DFT results

## GaAl2PSb2 (space group Cm), (010) surface, 8.4 Å film
LDA results
remark: doubtful: it includes the strain energy of another functional's geometry
γ_surf: 0.76 J/m2

## NdIrP (neodymium iridium phosphide) (space group I41md)
HSE06 results
magnetic moment: 1.03 Bohr magnetons per atom

## Ta2Se3 (tantalum selenide) (space group P21/m), (110)-oriented surface, 5.9 Å thin film
HSE06 results
theoretical E_gap: 0.35 eV

## Sr2PdAg (space group P4/mmm)
r2SCAN results
DOS within ~0.2 eV of EF: 0.494 states/eV per atom
mean carrier speed at the Fermi energy: 5.934 10⁵ m/s

## YSi2 (space group P6/mmm), (10-11) surface, 7.8 Å film
PBEsol results
WF: 4.14 eV
experiment: YSi2 (phase not stated): work function 3.2 eV (thermionic emission)

## Sr2IrN2 (strontium iridium nitride) (space group I4/mmm), (001)-oriented surface, 6.2 Å thin film
HSE06 results
theoretical E_gap: 0.00 eV

## coloradoite (HgTe), substitutional arsenic on the tellurium site (As_Te), with 12.5% arsenic
HSE06 results
theoretical occupied-unoccupied gap: 0.000 eV

## ordered Cd0.75Hg0.25S0.75Se0.25 (space group Amm2)
GW (G0W0@HSE06) results
theoretical largest eigenvalue gap in the neighborhood of the Fermi level: 1.379 eV
theoretical occupied-unoccupied gap: 1.379 eV

## In4NP2As (space group Pm), substitutional tin on the arsenic site (Sn_As), 1-in-4 replacement
HSE06 results
remark: doubtful: it includes the strain energy of another functional's geometry
energy of substitution: 1.93 eV

## Co4InSe8 (cobalt indium selenide) (space group I-4m2), substitutional phosphorus on the selenium site (P_Se) (3-fold site), 1-in-16 replacement
r2SCAN results
DOS within ~0.4 eV of EF: 0.434 states/eV per atom

## Sr2Cu2HfSe5 (strontium copper hafnium selenide) (space group C2/m)
HSE06 results
theoretical lowest direct band-gap energy E_dir: 1.051 eV
hole conductivity effective mass (directional harmonic mean): 0.434 m_0

## Zn2InAl2 intermetallic (space group I4/mmm), (100)-oriented surface, 4.0 Å thin film
r²SCAN+SOC results
remark: doubtful
WF: 4.09 eV

## Nb2Pt intermetallic, (101)-oriented film, ≈12 Å thick, Nb → Hf substitution at the outermost Nb sites
r2SCAN results
WF: 4.04 eV

## Rh2ZnIn5 (space group P42/m), neutral C interstitial, 32-atom cell, from the pure elements
PBEsol results
energy of formation: 3.09 eV

## Nb2WSe6 (space group C2/m)
r2SCAN results
DOS within ~0.4 eV of EF: 0.316 states/eV per atom

## FeNi3B2 (iron nickel boride) (space group C2)
HSE06 results
remark: doubtful: it includes the strain energy of another functional's geometry
formation energy per atom: -0.19 eV/atom

## Pt8Ge (platinum germanide) (space group I4/mmm), (001)-oriented surface, 7.9 Å thin film
r2SCAN results
average nearest-neighbor distance ⟨dNN⟩: 2.671 Å
extent of the slab's atomic coordinates along the surface normal: 5.954 Å
min. internuclear distance: 2.560 Å

## ScHfPtPd intermetallic (space group F-43m), neutral hafnium vacancy (V_Hf), 32-atom supercell, referenced to the pure elements
r²SCAN-L results
remark: doubtful: it includes the strain energy of another functional's geometry
energy of formation: 0.54 eV

## CaCo2P2, (100) film, about 8 Å thick (on the ordered crystal's own axes)
PBEsol results
DOS within ~0.2 eV of EF: 0.817 states/eV per atom

## ZnCdHg4S2Se4 (space group Cm)
LDA results
theoretical E_gap: 0.00 eV

## Ge (space group P42/mnm), (101) surface, 9.7 Å film, hydrogen-capped
PBEsol results
surface formation energy with respect to the bulk and H2 molecules: 0.263 J/m2

## Cu3Zn (space group Pm-3m), (111) surface, 4.2 Å film
r2SCAN results
average nearest-neighbor distance ⟨dNN⟩: 2.517 Å
extent of the slab's atomic coordinates along the surface normal: 2.295 Å
min. internuclear distance: 2.498 Å

## WInTl2O3F3 (space group R3)
HSE06 results
cell volume per atom: 19.6 Å³ per atom

## Zn2In2O5 (zinc indium oxide) (space group R3m), substitutional nitrogen on the oxygen site (N_O) (site 5 of 5), 1-in-20 replacement
r2SCAN results
cell length a: 3.440 Å
c-axis lattice parameter: 34.07 Å
avg. dopant–NN distance: 2.022 Å
atomic volume change ΔΩ/Ω0: 0.285 %

## ordered CdS0.4Se0.6 (space group Imm2), (100)-oriented surface, 8.5 Å thin film
Stillinger-Weber (force field) results
γ_surf: 0.83 J/m2

## PdCoGe (palladium cobalt germanide) (space group P-62m), neutral cobalt antisite on the germanium site (Co_Ge) (next to 3 Co, 2 Ge and 6 Pd), 27-atom supercell, referenced to the pure elements
MACE-MPA-0 (machine-learned potential) results
remark: not the ground state
energy of formation: 1.02 eV

## Ba3IrO6 (space group C2/m), (010) surface, 6.0 Å film
HSE06 results
remark: not the ground state; doubtful: it includes the strain energy of another functional's geometry
γ_surf: 0.59 J/m2

## WCo2 intermetallic (space group Fd-3m)
r²SCAN+rVV10 results
theoretical E_gap: 0.00 eV

## Mg2PdAu8 intermetallic (space group C2/m), (110)-oriented surface, 11.6 Å thin film
HISS results
remark: doubtful: it includes the strain energy of another functional's geometry
γ_surf: 1.24 J/m2

## Mg4LaZn8 (space group C2/m), neutral Zn-on-Mg antisite (site 1 of 2), 26-atom cell, from the pure elements
vdW-DF results
remark: doubtful: it includes the strain energy of another functional's geometry
energy of formation: -0.05 eV

## In3Te4 (indium telluride) (space group R-3m), substitutional gallium on the indium site (Ga_In) (site 1 of 2), 1-in-12 replacement
HSE12 results
DOS within ~0.4 eV of EF: 0.165 states/eV per atom

## MgRu2Sn2 intermetallic (space group P4/mbm)
r2SCAN results
DOS within ~0.4 eV of EF: 0.383 states/eV per atom